Computed values

HSE06-D3(BJ)//r2SCAN+rVV10 predicts that the etch step (*Ge)SiI3 + H2O(g) → *GeH + SiI3(OH)(g) (H2O breaking the last Si-Ge back bond) on (111)-oriented germanium in which every top surface atom carries one H atom (periodic slab with a lateral area of 1.25 nm²) (remark: not checked against measurements) has an E_ads = E(surface + reactant) − E(surface) − E(reactant) of -0.22 eV, a reaction energy from separated reactants to separated products of 0.27 eV, an energy of the adsorbed products relative to the separated reactants of -0.35 eV and an energy required to desorb the volatile reaction product of 0.62 eV. rev-vdW-DF2//r2SCAN+rVV10 gives the reaction O-BCl2* + H2O2 → O-BCl(OOH)* + HCl (co-reactant's ligand exchange; following O-H* + BCl3 → O-BCl2* + HCl; the grafted B is bonded to one O of the surface) on α-cristobalite SiO2(101) slab with 4.9 single Si–OH groups per square nanometer of surface (periodic cell with a 1.63 nm² cross section) (remark: not checked against measurements) an E(pre-reaction complex) − E(surface) − E(gas-phase reactant) of -0.80 eV, a reaction energy from separated reactants to separated products of -0.42 eV, a ΔE_rxn (separated reactants → separated products, best site found) of -0.72 eV, a ΔE (separated reactants → adsorbed products, before desorption) of -0.92 eV and an energy cost of releasing the product molecule from the surface into the gas phase of 0.49 eV. rev-vdW-DF2//r2SCAN+rVV10 predicts that the etch step (*Si)2(*SiH)Si• + CHF3(g) → (*Si)2(*SiH)SiF + CHF2(g) (the dangling bond taking F from CHF3) on Si(100)(2×1) with two H atoms per dimer (one on each Si) (periodic slab with a lateral area of 1.18 nm²) (remark: not checked against measurements) has an E_ads = E(surface + reactant) − E(surface) − E(reactant) of -0.18 eV, a reaction energy from separated reactants to separated products of -0.29 eV, an energy of the adsorbed products relative to the separated reactants of -0.45 eV and an energy required to desorb the volatile reaction product of 0.17 eV. r2SCAN+rVV10 gives the etch step *AlF + *O + HCl(g) → *AlF-Cl + *O-H (HCl splitting its H-Cl bond) on α-Al2O3(1-102) covered by 8.2 terminal F and 8.2 bridging F atoms per nm² (at a site with one Al that starts bonded to O at 1.83, O at 1.85, O at 1.88, O at 1.94, O at 2.00 and F at 1.93 Å, 1.22 nm² cell) (remark: not checked against measurements; the surface is metastable, as it has a lower form) an E_ads = E(surface + reactant) − E(surface) − E(reactant) of -0.37 eV. RPBE//r2SCAN+rVV10 gives the reaction N-H* + B(OiPr)3 → N-B(OiPr)2* + iPrOH (first ligand exchange) on (0001) face of β-Si3N4 bearing 6.0 NH2 and 6.0 NH per 100 Å² (periodic cell with a 1.50 nm² cross section) (remark: not checked against measurements) an E(pre-reaction complex) − E(surface) − E(gas-phase reactant) of 0.48 eV, a reaction energy from separated reactants to separated products of 0.62 eV, a ΔE (separated reactants → adsorbed products, before desorption) of 0.97 eV and an energy cost of releasing the product molecule from the surface into the gas phase of -0.35 eV.